Compound; Case; Theory; Remark; Result
protolytic elimination of HF from TaClF4 + HCl to form TaCl2F3 in the gas phase; -; transition-state theory with Eckart tunneling on CCSD(T)//ωB97X-D3(BJ); "the same calculation in ωB97M-V missed its lab check on rates; its basis overbinds saddles with such heavy atoms, so the barrier is probably too low"; "log10 of the rate constant in cm³ molecule⁻¹ s⁻¹ (100 °C, high-pressure limit) -16.9; log10 of the rate constant in cm³ molecule⁻¹ s⁻¹ (200 °C, high-pressure limit) -16.2; log10 of the rate constant in cm³ molecule⁻¹ s⁻¹ (300 °C, high-pressure limit) -15.7; log10 of the rate constant in cm³ molecule⁻¹ s⁻¹ (400 °C, high-pressure limit) -15.3"
aluminum nitride; Sc-Zr pair (Sc_{Al}–Zr_{Al}), charge -1, spin 1, about Cs symmetry, nucleus: Al with 4 N at 1.87 to 1.88 Å, 2.89 Å from the atom with the most spin, mean of 2 alike; DD-PBE0 on HSE06 geometries; the isotropic part lacks core polarization; "isotropic ²⁷Al hyperfine coupling a 3.60 MHz; axial ²⁷Al hyperfine coupling b (A∥ = a + 2b) 0.79 MHz"